crystal & symmetry & system & functional & remark & result \\
\hline
Ti$_2$CN & I4$_1$/amd & V_Ti–F complex, F next to 5 Ti and 1 C, host C displaced off the lattice sites, including the vacancy's formation, F taken from HF with release of H2, removed Ti referred to the pure element & r²SCAN & not checked against measurements & heat of solution without zero-point correction 5.54 eV; dissolution energy including zero-point vibrational energy 5.48 eV \\
gas-phase dissociative ionization e⁻ + BCl2(hfac) → BCl(hfac) + Cl⁺ + 2 e⁻ & - & hfac: hexafluoroacetylacetonato & B2GP-PLYP-D3(BJ)//ωB97X-D3(BJ) & not checked against measurements & E$_{th}$ (thermochemical, 0 K) 15.50 eV \\
gallium antimonide & - & V$_{\mathrm{Sb}}$ center, net spin 0 μB at charge +1 and 1 μB at charge 0 & DD-r2SCAN & one charge is never the lowest (negative U); such values missed their lab check & vertical optical ionization energy, electron to the conduction band, initial charge state 0 0.68 eV; vertical optical transition energy for hole ionization at q = +1 0.70 eV \\
a bilayer of GaSe-type Ga2SeTe (Se-Ga-Ga-Te from the bottom) in AbbA BccB stacking & - & sites lettered from the bottom, anions in capitals & rev-vdW-DF2 & not checked against measurements & dipole potential step (upper vacuum relative to lower vacuum) 631.4 mV; interlayer shear mode (SM) frequency for rigid layers 13.6 cm⁻¹; rigid-layer breathing mode frequency 23.0 cm⁻¹ \\
oxygen vacancy after addition of 2 H in the near-interface region of Al$_2$O$_3$ (amorphous) on In$_2$O$_3$(001) (bixbyite) & - & 0.1 Å into the amorphous Al2O3 from interface 1 & HSE06 & one site in one model; includes a wider rearrangement of the stack; the passivant doesn't stay bonded at the defect; the defect moves or rebonds away from this site; an unsure charge correction; not checked against measurements & binding energy (positive if bound) relative to 2 free H atoms (Fermi level at the CBM of bixbyite In2O3) 5.95 eV \\
bare RuAl(110) & - & ordered monolayer of the thiol C8H18S (R-SH → RS* + ½ H2, R = octyl), 5.32 molecules per nm², 2 per cell & rev-vdW-DF2 & this kind of calculation missed its lab check; r2SCAN+rVV10's magnetism here may be an artefact; such changes were mostly too negative & coating-induced work function change -1.42 eV \\
amorphous 3:2:1 indium-gallium-zinc oxide & - & Ga atom (neighbours O at 1.82, 1.93, 2.00 and 2.15 Å; H at 1.62 Å; nearest metal In at 2.92 Å; 1.62 Å from the defect) at an O vacancy holding one H (charge +1; as H on metal; the missing O was bonded to 2 In, 1 Ga and 1 Zn; nearest metals Ga at 1.8 Å, Zn at 2.1 Å, In at 2.2 Å, In at 2.5 Å and In at 3.4 Å) & r2SCAN ΔSCF & not checked against measurements; a learned potential made the glass; without the cell's charged background, about 0.2 eV higher per unit of positive charge & ΔBE(Ga 2p) relative to the Ga mean in the defect-free film 0.07 eV \\
cation–anion codoped Pca2₁ ZrO$_2$ (Sc on 6.25% of cation sites, Cl on 3.12% of anion sites) & - & stress-free, one quasi-random Zr30Sc2O62Cl2 cell, uniform polarization reversal through the tetragonal structure & PBEsol & not checked against measurements & ΔE$_{sw}$ (switching barrier) 59.6 meV per formula unit; energy of the polarization-reversed state with respect to the starting state, for a fixed dopant arrangement 18.2 meV per formula unit; spontaneous polarization P$_s$ (half the switched charge along c) 52.1 μC/cm2 \\